Computed values

Formula; Space group; Case; Method; Flatness of the equilibrium shape; Elongation of the equilibrium shape; Sphericity of the equilibrium shape; Share of the equilibrium shape on {001} [%]
TmTa3S6; R32, #155; face: (0 0 1); r2SCAN; 1.15; 1; 0.93; 21